Calculations on W₂SSe₃ (Pmn2₁, orthorhombic) with PBE+D3(BJ) yield a calculated largest energy gap near the Fermi level of 0.857 eV and a calculated energy separation between the highest filled and lowest empty states of 0.857 eV. With PBE, we obtain for the (112̄0) MgZnSSe surface (P3m1, trigonal) (6.1 Å film) a valence band maximum below the vacuum level of 6.09 eV.